crystal; space group; system; theory; remark; E_surf [J m-2]
Hf4In2BN; P-3m1; (10-10) surface, 8.6 Å film; DFT (PBEsol); -; 2.36
CdC4N2H4Cl2; C2/m, no. 12; (100) face, 5.8 Å film; PET-OMat-S (machine-learned potential); -; 0.05
AlC2Mn4Sn; P-6m2, no. 187; (11-20) face, 7.3 Å film; DFT (PBEsol); not the ground state; 1.92
nickel monosilicide (NiSi); P4/mmm, no. 123; (110) face, 9.2 Å film; DFT (LDA); doubtful: it includes the strain energy of another functional's geometry; 1.41
Ti2Ta; P6/mmm; (10-11) surface, 4.5 Å film; hybrid DFT (HSE06); doubtful: it includes the strain energy of another functional's geometry; 2.28
CdO3Zn2; Cc, no. 9; (010) face, 5.0 Å film; BEEF-vdW; doubtful: it includes the strain energy of another functional's geometry; 0.92
MgTe4Y2; C2/m, no. 12; (010) face, 4.3 Å film; DFT (LDA); doubtful: it includes the strain energy of another functional's geometry; 0.50
RuFeRhGa; F-43m; (110) surface, 8.4 Å film; SevenNet-0 (machine-learned potential); -; 1.74